Simulation summary

Compound & Symmetry & Theory & Magnitude of the As quadrupole coupling constant [MHz] & Position of the highest-frequency peak in the arsenic NQR spectrum [MHz] & Main component V$_{zz}$ of the EFG tensor at I [×10²¹ V/m²] & η of the EFG at I & Magnitude of the I quadrupole coupling constant [MHz] & Position of the highest-frequency peak in the iodine NQR spectrum [MHz] \\
\hline
EuAsO$_{2}$I & P2$_{1}$/m, #11 & r²SCAN & 206 & 118 & 10.8 & 0.26 & 180 & 53.4 \\